First-principles data

diffusion of the pair of substitutional Si and a vacancy on Al sites along the Σ3 (111)[1-10] symmetric tilt grain boundary in CsCl-type RhAl by DFT (r2SCAN) (remark: not checked against measurements) -> segregation energy from the same defect in bulk RhAl (negative if bound) -1.20 eV